Simulation summary

rev-vdW-DF2 predicts that a neutral vacancy on the gold sublattice (V_Au) in Au2CaBaAs2 [#164] (24-atom supercell, referenced to the pure elements) (remark: doubtful: it includes the strain energy of another functional's geometry) has a defect formation energy of 0.80 eV.
r²SCAN gives neutral fluorine in an interstitial position (F_i) in ZnHgCd2S4 [#1] (32-atom supercell, referenced to the pure elements) a defect formation energy of -1.57 eV.